{"formula": "monoclinic hafnia", "sg": "P2_1/c, #14", "case": "Nb_Hf-H_i complex, total magnetic moment 0 μB for q = 0 and 1 μB for q = -1", "xc": "r²SCAN", "remark": "the host also self-traps holes; such barriers missed their lab check, and real ones can be far lower", "classical h⁺ capture barrier (CCD curve crossing, q_initial = -1) [eV]": 2.50, "Marcus barrier for hole capture in charge state -1 [eV]": 2.27}